| compound | space group | system | method | remark | ¹³C hyperfine tensor eigenvalue with the smallest absolute value [MHz] | A(¹³C) principal value (second largest in magnitude) [MHz] | principal ¹³C hyperfine coupling constant of largest magnitude [MHz] | core contribution to A<sub>iso</sub>(¹³C) [MHz] |
|---|---|---|---|---|---|---|---|---|
| 4H-SiC | No. 186 | O<sub>i</sub>-N<sub>C</sub> associate, 4H polytype, charge 0, spin 1/2, on the quasi-cubic site of C, about Cs symmetry, nucleus: C with 4 Si at 1.88 to 1.90 Å, 3.57 Å from the atom with the most spin | HSE06 | this charge is never the stable one | 20.4 | 20.4 | 20.9 | 0.62 |